With transition-state theory on rev-vdW-DF2//r2SCAN+rVV10, we obtain for the reaction Ru(tmm)(CO)3 → Ru(tmm)(CO)2* + CO* (Ru(tmm)(CO)3 = tricarbonyl(trimethylenemethane)ruthenium) at a full inhibitor layer of 1-octanethiol (bound by OctSH → C8H17S* + ½ H2; 6.1 per nm²), less one molecule per cell, on bare Cu(111) slab (A = 1.48 nm², P = 10 Pa) (remark: not checked against measurements; a higher saddle may lie on the way; an unconfirmed saddle; the inhibitors move aside, over an unknown barrier; with estimated vibrations) a log10 k_fwd (k_fwd in s⁻¹, adsorbed reactant) at 250 °C of -19.9.
Calculations on the reaction Cl* + RuO4 → RuO4Cl* (bound by one of its O in the place of that Cl) on α-cristobalite SiO2(101) with 4.9 Cl per nm² (1.63 nm² cell, gas at 10 Pa) with transition-state theory on optB88-vdW//r2SCAN+rVV10 (remark: r2SCAN+rVV10 missed its lab check on sticking probabilities) yield an Arrhenius activation energy of the surface reaction starting from the adsorbed state at 250 °C of 1.32 eV, a log10 k_fwd (k_fwd in s⁻¹, adsorbed reactant) at 250 °C of -1.5, a log10 k_r (reverse reaction, k_r in s⁻¹) at 250 °C of 5.2 and a log10(forward TOF / s⁻¹) at 250 °C, without the back reaction of -9.3.
With transition-state theory on r2SCAN+rVV10, we obtain for the reaction N-[C6H12BO2]* + Hf(NMe2)4 → N-Hf(NMe2)3* + [C6H12BO2]NMe2 (Hf(NMe2)4 = tetrakis(dimethylamido)hafnium) at a full inhibitor layer of pinacolborane (bound by HBpin + H* → BC6H12O2* + H2; 1.7 per nm²), less one molecule per cell, on a-Si3N4 surface bearing 4.3 NH2 groups and 4.3 NH groups per nm² (A = 1.16 nm², P = 10 Pa) (remark: not checked against measurements; crowded by its periodic images; its edge-sharing tetrahedra may be unusually reactive; one patch of a glass that a learned potential made; the slab has a lower form; with estimated vibrations) a log10 of the net turnover frequency in s⁻¹ at 150 °C, neglecting competing reactions of -21.8, a log10 of the net turnover frequency in s⁻¹ at 250 °C, neglecting competing reactions of -19.1 and a log10 of the net turnover frequency in s⁻¹ at 350 °C, neglecting competing reactions of -17.3.
With transition-state theory on optB88-vdW//r2SCAN+rVV10, we obtain for HfCl4 adsorbed on a full inhibitor layer of (dimethylamino)trimethylsilane (bound by SiMe3(NMe2) → SiC5H14N* + ½ H2; 2.2 per nm²), less one molecule per cell, on bare Ru(10-10) slab (0.92 nm² supercell) (remark: not checked against measurements; its electronic state is in doubt; r2SCAN+rVV10's magnetism here may be an artefact; with estimated vibrations) an activation energy of non-dissociative desorption at 250 °C (Arrhenius) of 3.11 eV, a lg(k_des/s⁻¹), molecular desorption, T = 150 °C of -19.2, a lg(k_des/s⁻¹), molecular desorption, T = 250 °C of -12.1 and a lg(k_des/s⁻¹), molecular desorption, T = 350 °C of -7.3.
With transition-state theory on r2SCAN+rVV10, we obtain for the reaction HfCp(NMe2)3 → C11H22HfN3* + H* (by C-H scission; HfCp(NMe2)3 = (cyclopentadienyl)tris(dimethylamido)hafnium) on NiAl (110), bare (A = 0.92 nm², P = 10 Pa) (remark: this method missed its lab check on sticking probabilities; assumes that the H is carried off; crowded by its periodic images) a log10 of the net turnover frequency in s⁻¹ at 150 °C, neglecting competing reactions of -0.9, a log10 of the net turnover frequency in s⁻¹ at 250 °C, neglecting competing reactions of -1.5, a log10 of the net turnover frequency in s⁻¹ at 350 °C, neglecting competing reactions of -1.9 and a log10 of the net turnover frequency in s⁻¹ at 450 °C, neglecting competing reactions of -2.1.
With optB88-vdW//r2SCAN+rVV10, we obtain for the reaction [C4H7O]* + MoO2Cl2 → Cl* + [C4H7O]MoO2Cl* at a full inhibitor layer of butanal (bound by butanal → C4H7O* + ½ H2; 6.1 per nm²), less one molecule per cell, on bare Co(0001) slab (1.47 nm² supercell) (remark: not checked against measurements; the reference layer relaxed to a lower form) a reaction energy to the adsorbed products, relative to the separated reactants of -1.28 eV.
Calculations on WF6 adsorbed on a full inhibitor layer of acetic acid (bound by AcOH → C2H3O2* + ½ H2; 7.4 per nm²) on bare W(110) slab (1.48 nm² supercell) with transition-state theory on optB88-vdW//r2SCAN+rVV10 (remark: not checked against measurements; the adsorbed precursor is ionized, so this holds only at about one per cell; with estimated vibrations) yield an activation energy of non-dissociative desorption at 400 °C (Arrhenius) of 0.89 eV, a lg(k_des/s⁻¹), molecular desorption, T = 250 °C of 6.9, a lg(k_des/s⁻¹), molecular desorption, T = 400 °C of 8.8 and a lg(k_des/s⁻¹), molecular desorption, T = 550 °C of 10.0.
With transition-state theory on rev-vdW-DF2//r2SCAN+rVV10, we obtain for the reaction RuCp2 → C10H9Ru* + H* (by C-H scission, on the surface's metal atoms; RuCp2 = bis(cyclopentadienyl)ruthenium) on O-precovered Mo(110) (θ = 0.5 ML, threefold hollows, 2×1 structure) (A = 1.12 nm², P = 10 Pa) (remark: this method missed its lab check on sticking probabilities; assumes that the H is carried off) a log10 of the net turnover frequency in s⁻¹ at 150 °C, neglecting competing reactions of -0.5, a log10 of the net turnover frequency in s⁻¹ at 250 °C, neglecting competing reactions of -0.4, a log10 of the net turnover frequency in s⁻¹ at 350 °C, neglecting competing reactions of -0.3 and a log10 of the net turnover frequency in s⁻¹ at 450 °C, neglecting competing reactions of -0.2.
Calculations on the reaction [C7H5O2]* + HfCl4 → Cl* + [C7H5O2]HfCl3* at a full inhibitor layer of benzoic acid (bound by PhCOOH + OH* → C7H5O2* + H2O; 5.0 per nm²) on a-HfO2 slab with 6.7 surface OH per nm² (A = 1.19 nm², P = 10 Pa) with transition-state theory on r2SCAN+rVV10 (remark: not checked against measurements; from a constrained structure, not a true saddle; one patch of a glass that a learned potential made; the final products' energy is unknown; with estimated vibrations) yield a log10 of the net turnover frequency in s⁻¹ at 150 °C, neglecting competing reactions of -37.8, a log10 of the net turnover frequency in s⁻¹ at 250 °C, neglecting competing reactions of -30.8 and a log10 of the net turnover frequency in s⁻¹ at 350 °C, neglecting competing reactions of -26.0.
With transition-state theory on optB88-vdW//r2SCAN+rVV10, we obtain for bis(acetylacetonato)dicarbonylruthenium adsorbed on hydroxylated m-ZrO2(-111) slab carrying 4.5 bridging OH per nm² (A = 1.33 nm², P = 10 Pa) (remark: not checked against measurements; crowded by its periodic images; includes a rearrangement of the surface; the adsorbed molecule has a nearly broken bond) a log10 θ_eq of the intact molecule at 250 °C, neglecting reactions of 0.0.
Calculations on the reaction O-H* + HfCl4 → O-HfCl3* + HCl at a full inhibitor layer of (dimethylamino)trimethylsilane (bound by SiMe3(NMe2) + H* → SiC3H9* + C2H7N; 2.3 per nm²), less one molecule per cell, on rutile SnO2(110) terminated by 4.7 terminal and 4.7 bridging OH groups per nm² (A = 1.29 nm², P = 10 Pa) with transition-state theory on rev-vdW-DF2//r2SCAN+rVV10 (remark: not checked against measurements; an unconfirmed saddle; sensitive to the slab's thickness; with estimated vibrations) yield a log10 of the net turnover frequency in s⁻¹ at 150 °C, neglecting competing reactions of 3.8, a log10 of the net turnover frequency in s⁻¹ at 250 °C, neglecting competing reactions of 4.1 and a log10 of the net turnover frequency in s⁻¹ at 350 °C, neglecting competing reactions of 3.9.
Calculations on the reaction [C2H5S]* + MoCl5 → Cl* + [C2H5S]MoCl4* at a full inhibitor layer of diethyl disulfide (bound by Et2S2 → 2 C2H5S*; 2.8 per nm²), less one molecule per cell, on TiN (100), bare (1.78 nm² supercell) with rev-vdW-DF2//r2SCAN+rVV10 (remark: not checked against measurements; from a constrained structure, not a true saddle) yield a TS energy relative to separated reactants of -3.00 eV.
Calculations on the reaction RuCp2 → Ru(C5H5)* + C5H5* (RuCp2 = bis(cyclopentadienyl)ruthenium) on hydrogen-passivated Si0.5Ge0.5(100)-(2×1) surface with a single H on every dimer atom (A = 1.22 nm², P = 10 Pa) with transition-state theory on HSE06-D3(BJ)//r2SCAN+rVV10 (remark: r2SCAN+rVV10 missed its lab check on sticking probabilities; a lower path may exist; one random arrangement of the alloy; other bonds change too; the saddle covers only part of the step; with estimated vibrations) yield a log10 k_fwd (k_fwd in s⁻¹, adsorbed reactant) at 250 °C of -16.2.
Calculations on H2 adsorbed on Cu2O(100) with 5.6 bridging OH per nm² (a model of copper's native oxide), carrying the product of O-H* + Ru(acac)2(CO)2 → O-Ru(acac)(CO)2* + Hacac (1.43 nm² supercell) with transition-state theory on optB88-vdW//r2SCAN+rVV10 (remark: not checked against measurements; the precursor's own reaction is doubtful; the reference surface relaxed to a lower form) yield an activation energy of non-dissociative desorption at 250 °C (Arrhenius) of 0.42 eV, a lg(k_des/s⁻¹), molecular desorption, T = 150 °C of 10.5, a lg(k_des/s⁻¹), molecular desorption, T = 250 °C of 11.5, a lg(k_des/s⁻¹), molecular desorption, T = 350 °C of 12.1 and a lg(k_des/s⁻¹), molecular desorption, T = 450 °C of 12.6.
Calculations on the reaction MoCl5 → MoCl4* + Cl* at a full inhibitor layer of (dimethylamino)trimethylsilane (bound by SiMe3(NMe2) → SiC5H14N* + ½ H2; 2.0 per nm²), less one molecule per cell, on bare Rh(111) slab (0.99 nm² supercell) with optB88-vdW//r2SCAN+rVV10 (remark: not checked against measurements; its electronic state is in doubt; r2SCAN+rVV10's magnetism here may be an artefact) yield a TS energy relative to separated reactants of -3.76 eV, a reaction barrier from the adsorbed state of 0.02 eV, a shift of the transition-state energy by the inhibitor, inhibited less uninhibited surface, each at its best site of 0.33 eV and a reaction energy to the adsorbed products, relative to the separated reactants of -4.69 eV.
With transition-state theory on optB88-vdW//r2SCAN+rVV10, we obtain for the reaction Hf(MeCp)2Me2 → Hf(MeCp)2Me* + Me* (Hf(MeCp)2Me2 = dimethylbis(methylcyclopentadienyl)hafnium) on bare C54-TiSi2(001) (1.57 nm² cell, gas at 10 Pa) (remark: r2SCAN+rVV10 missed its lab check on sticking probabilities; includes a rearrangement of the surface; its electronic state is in doubt; other bonds change too; the product can fall back, so it assumes a further step that takes 1 s; the saddle may be that of another motion; the slab has a lower form) a log10 of the net turnover frequency in s⁻¹ at 150 °C, neglecting competing reactions of 2.0, a log10 of the net turnover frequency in s⁻¹ at 250 °C, neglecting competing reactions of 1.4, a log10 of the net turnover frequency in s⁻¹ at 350 °C, neglecting competing reactions of 0.2 and a log10 of the net turnover frequency in s⁻¹ at 450 °C, neglecting competing reactions of -1.8.